First-principles data

[MACE-MPA-0 (machine-learned potential)] orthorhombic Al3Pt2Ni2Si5 (Fmm2, No. 42): shear modulus (Hill average) = 46.76 GPa, Young's modulus (Hill average) = 126.8 GPa, highest zone-centre vibration of the computed cell = 351.9 cm⁻¹, energy of mixing from NiPtAl4 and NiPtSi4 in the P4/mmm structure = -98.64 meV/atom, Poisson's ratio (Hill average) = 0.356, longitudinal speed of sound in a polycrystal = 5.620 km/s
[PBEsol] rhombohedral In5NP3As(11-20) (R3m, No. 160), slab thickness = 8.1 Å: calculated smallest direct gap = 0.812 eV
[MACE-MPA-0 (machine-learned potential)] tetragonal Al4ZnAg3Ba2 (P-4m2, No. 115), neutral Ba_{i}, 30-atom host supercell, chemical potentials taken from the elemental phases: defect formation energy = 2.6 eV
[BEEF-vdW] monoclinic CoMo2W2(010) (Cm, No. 8), slab thickness = 9.4 Å: net moment = 0.3 μB per atom
[r²SCAN] rhombohedral Ti2Al4C5 (R-3m, No. 166), neutral V_{C} (next to 3 Al and 3 Ti), cell size N_atoms = 33: mean outward shift of the defect site's first shell of neighbours = 0.142 Å, largest shift of a host atom = 0.176 Å
[r²SCAN] hexagonal AlPtU (P-62m, No. 189), neutral V_{Pt} (next to 6 Al and 3 U), 27-atom host supercell, chemical potentials taken from the elemental phases (remark: doubtful: it includes the strain energy of another functional's geometry): defect formation energy = 3.8 eV
[N12] full-Heusler SnNi2Ti(110), slab thickness = 6.4 Å (remark: doubtful: it includes the strain energy of another functional's geometry): surface energy = 1.8 J/m²
[HSE06] hexagonal Ga3Ti7Hf3Sb3 (P-62m, No. 189), neutral Sb_{i}, 32-atom host supercell, chemical potentials taken from the elemental phases (remark: doubtful: it includes the strain energy of another functional's geometry): defect formation energy = 0.0 eV
[PBEsol] tetragonal Co4Rh (I4/mmm, No. 139): lowest optical phonon at the zone centre (negative if imaginary) = 119.9 cm⁻¹
[OFR2] monoclinic Zr5Hf2C3N4 (Cm, No. 8), neutral V_{Zr} (site 1 of 5), cell size N_atoms = 42: density of states within about 0.4 eV of the Fermi level = 0.236 states/eV per atom
[HSE12s] monoclinic SnGe4Si(010) (Cm, No. 8), hydrogen-terminated film, 8.2 Å thick: ionization potential = 4.8 eV
[PBEsol] SnGe2SeTe2 (Cm): lattice constant a = 18.28 Å, lattice constant b = 4.169 Å, lattice constant c = 4.231 Å, density = 6.306 g/cm³, mean distance to the nearest neighbour = 2.794 Å, β of the conventional cell = 102.3 °
[PBEsol] hexagonal Hf5Ge3 (P6_3/mcm, No. 193), Pb_{Hf} (8-fold site), 1/20 substitution (remark: doubtful: two programs disagree under PBEsol): substitution energy = 3.2 eV
[PBEsol] rhombohedral AlGa2Sc2N5 (R3m, No. 160), Ti_{Sc} (site 2 of 2), 1/8 substitution: substitution energy = 0.9 eV
[r2SCAN+SOC] RuCu4Al5 (Cm), neutral Al vacancy (next to 5 Al, 4 Cu and 2 Ru), 30-atom cell, from the pure elements (remark: doubtful: it includes the strain energy of another functional's geometry): defect formation energy = 2.4 eV
[r2SCAN+D3(BJ)-ATM] In3GaTeSe3 (Cm), Br substituting for Te (next to 3 In), 1 in 6: calculated widest gap near the Fermi level = 0.576 eV, calculated gap between filled and empty levels = 0.000 eV
[r²SCAN] CaTi2Ga4 (I4/mmm): bulk modulus = 89 GPa
[HSEsol] tetragonal BiAg4Ba2As3 (P-4m2, No. 115), neutral V_{Ag} (site 1 of 3), cell size N_atoms = 30: density of states within about 0.4 eV of the Fermi level = 0.290 states/eV per atom
[rVV10] TiRhAl5 (P4/mmm), neutral Rh vacancy, 28-atom cell: density of states within about 0.4 eV of the Fermi level = 0.445 states/eV per atom
[HSE06] orthorhombic BiLaTe(100) (Pnma, No. 62), slab thickness = 16.0 Å: calculated band gap = 0.0 eV
[MACE-MPA-0 (machine-learned potential)] monoclinic Pt2Co5 (C2/m, No. 12): shear modulus (Hill average) = 107.9 GPa, Young's modulus (Hill average) = 279.2 GPa, Poisson's ratio (Hill average) = 0.294, longitudinal speed of sound in a polycrystal = 5.328 km/s, transverse speed of sound in a polycrystal = 2.878 km/s, elastic Debye temperature = 412.4 K
[r²SCAN] monoclinic Ti3Hf2Ge4(010) (P2_1/c, No. 14), slab thickness = 3.4 Å: work function = 3.5 eV
[MEAM (force field)] monoclinic Fe4Mn3(110) (C2/m, No. 12), slab thickness = 7.6 Å: surface energy = 2.0 J/m²
[PBEsol] Ta4Re3Ir (Pmmm): transverse speed of sound in a polycrystal = 2.562 km/s, elastic Debye temperature = 339.3 K
[r²SCAN] Nb4ReMo (P2/m): density of states within about 0.4 eV of the Fermi level = 0.597 states/eV per atom
[PBEsol] CoPd3Ni3 (R3m), (11-20) surface, 5.2 Å film: surface energy = 2.1 J/m²
[r²SCAN] trigonal Cu2Pt(10-10) (P-3m1, No. 164), slab thickness = 9.2 Å: mean distance to the nearest neighbour = 2.518 Å, distance between the film's outermost nuclei = 8.457 Å, shortest distance between two atoms = 2.443 Å
[PET-OMAD-S (machine-learned potential)] rhombohedral Ti2Zr2C3N (R-3m, No. 166): energy of formation = -1.2 eV per atom
[LDA] tetragonal MoTa2(110) (I4/mmm, No. 139), slab thickness = 9.1 Å: density of states within about 0.2 eV of the Fermi level = 0.857 states/eV per atom
[PET-OMat-S (machine-learned potential)] FeIr2Rh (I-4m2): bulk modulus = 211 GPa
[rev-vdW-DF2] hexagonal Hf4SnC2Bi (P-6m2, No. 187), neutral Bi_{Hf} (site 1 of 2), cell size N_atoms = 32: density of states within about 0.4 eV of the Fermi level = 0.407 states/eV per atom
[r²SCAN] triclinic Zn2HgCd3Te6 (P1, No. 1), neutral V_{Te} (site 6 of 6), 36-atom host supercell, chemical potentials taken from the elemental phases: defect formation energy = 1.7 eV